First-principles data

formula; case; theory; remark; result
grain boundary diffusion of Pd along the Σ5 (210)[001] symmetric tilt grain boundary in fcc Cu; -; r2SCAN; this method missed its lab check; "Ea along [001], with any defect formation energy included 1.21 eV; Ea along [1-20], with any defect formation energy included 1.26 eV; minimum activation energy over directions, referenced to bulk diffusion -0.86 eV; minimum Qgb plus segregation energy, relative to lattice diffusion -1.21 eV"
interstitial H near the interface of SiO2 on relaxed Si0.75Ge0.25(001); 5.8 Å into the amorphous SiO2 from interface 2, bonded to 1 O at charge +1, bonded to 1 Si at charge -1; HISS; "one site in one model; its depth differs with its charge; the same calculation in HSE06 missed its lab check"; effective correlation energy U for defect charge q = 0 -1.17 eV